First-principles data

Q: What does PBEsol give for Si: silicon with 2 B and 1 N added, and 2 Si removed, in charge state −1, structure 0fd431?
A: The ΔE vs. initial structure is 0.03 eV.

Q: What does PBEsol give for HfO2: monoclinic HfO2 with 1 F, 3 O and 1 Si added, and 1 Hf removed, in charge state −1, structure a9b1e9?
A: The ΔE vs. initial structure is -0.05 eV.